At the RPBE ΔSCF on r2SCAN+rVV10 geometries level, a surface Ti atom (bonded to H and 3 O, and to 2 Cl and Mo of the adsorbate; 0.8 Å above the adsorbate-free surface's top heavy atom) beside intact adsorbed MoCl5 on O-terminated TiN(111) (1 ML of O on the sites of the next N layer, with H on one third of the O atoms) (coverage 1.08 per nm²) (remark: its lab check passed, but had no case like this; an idealized termination; may be in another magnetic state; a bond of the surface opens; may include a change of magnetic state) shows a Ti 2p3/2 chemical shift referenced to the substrate's own Ti 2p3/2 line of 0.15 eV.

At the RPBE ΔSCF on r2SCAN+rVV10 geometries level, a surface Ti atom (bonded to 8 Si, and to F of the adsorbate; 0.1 Å above the adsorbate-free surface's top heavy atom; one of 4 alike) beside reacted MoF6 (split into F4Mo (on Si and Ti) and 2 × F (on Ti)) on clean (001) face of TiSi2 in the C54 structure (coverage 0.64 per nm²) (remark: its lab check passed, but had no case like this; the thin slab distorts; the surface is metastable, as it has a lower form; other products may be lower) shows a Ti 2p3/2 chemical shift referenced to the substrate's own Ti 2p3/2 line of 0.87 eV.

At the HSE06 ΔSCF on r2SCAN+rVV10 geometries level, a surface Ti atom (bonded to 5 O, and to O of the adsorbate; 1.5 Å below the adsorbate-free surface's top heavy atom) beside the adsorbed product of the step O-TiCl3* + H2O → O-TiCl2(OH)* + HCl (earlier: TiCl4 binds at O-H and loses Cl as HCl) on hydroxylated anatase TiO2(001) surface (4.7 terminal OH/nm²) (coverage 0.78 per nm²) (remark: its lab check passed, but had no case like this; the real surface's full reconstruction is left out; the product may have lower forms; less sure for a transition metal in a compound) shows a Ti 2p3/2 chemical shift referenced to the substrate's own Ti 2p3/2 line of 0.05 eV.